{"formula": "InGaZnO4 quenched into the amorphous state at 270 K ps⁻¹", "case": "In atom (bonded to 4 O; to 6 O without the defect; 3.01 Å from the defect) at interstitial H (charge +1; as a hydroxyl; nearest metals Ga at 2.4 Å, Ga at 2.6 Å, In at 2.7 Å, In at 2.8 Å and Ga at 2.9 Å)", "xc": "DFT (r2SCAN)", "remark": "not checked against measurements; a learned potential made the glass; without the cell's charged background, about 0.2 eV higher per unit of positive charge; with the core hole its sign may differ", "initial-state contribution to the In 1s binding energy shift from the average over In atoms in the defect-free film [eV]": 0.02, "defect-induced initial-state shift in the In 1s binding energy of the same atom [eV]": 0.26}
{"formula": "amorphous In-Ga-Zn-O (In:Ga:Zn = 3:1:1)", "case": "In atom (neighbours O at 2.07, 2.16, 2.17 and 2.19 Å; H at 1.85 Å; nearest metal In at 3.13 Å; 1.85 Å from the defect) at an O vacancy holding two H (charge 0; as two H on metals; the missing O was bonded to 3 In; nearest metals In at 2.0 Å, In at 2.2 Å, In at 2.5 Å, Zn at 2.6 Å and In at 3.6 Å)", "xc": "DFT (r2SCAN)", "remark": "not checked against measurements; a learned potential made the glass; with the core hole its sign may differ", "initial-state contribution to the In 1s binding energy shift from the average over In atoms in the defect-free film [eV]": 0.70, "defect-induced initial-state shift in the In 1s binding energy of the same atom [eV]": 0.59}
{"formula": "amorphous In-Ga-Zn-O (In:Ga:Zn = 4:2:3)", "case": "In atom (neighbours O at 2.07, 2.09, 2.16 and 2.39 Å; H at 1.82 Å; nearest metal Zn at 3.03 Å; 1.82 Å from the defect) at interstitial H (charge -1; as H on metal; nearest metals In at 1.8 Å, Ga at 2.3 Å, Ga at 2.7 Å, Zn at 2.8 Å and Zn at 3.0 Å)", "xc": "DFT (r2SCAN)", "remark": "not checked against measurements; a learned potential made the glass; usually not the lowest form at this charge; without the cell's charged background, about 0.2 eV higher per unit of positive charge; with the core hole its sign may differ", "initial-state contribution to the In 1s binding energy shift from the average over In atoms in the defect-free film [eV]": -0.05, "defect-induced initial-state shift in the In 1s binding energy of the same atom [eV]": -0.07}
{"formula": "amorphous In-Ga-Zn-O (In:Ga:Zn = 2:1:2)", "case": "In atom (bonded to 6 O; to 5 O without the defect; 2.50 Å from the defect) at interstitial H (charge -1; as a hydroxyl; nearest metals Zn at 2.3 Å, In at 2.5 Å, Zn at 2.5 Å, In at 2.6 Å and Ga at 2.7 Å)", "xc": "DFT (r2SCAN)", "remark": "not checked against measurements; a learned potential made the glass; it may ionize in a larger cell; metals trap two of the electrons, and in HSE06 such forms are almost never as stable as charge +1; includes a lasting rearrangement of the glass; without the cell's charged background, about 0.2 eV higher per unit of positive charge; with the core hole its sign may differ", "initial-state contribution to the In 1s binding energy shift from the average over In atoms in the defect-free film [eV]": 0.31, "defect-induced initial-state shift in the In 1s binding energy of the same atom [eV]": 0.12}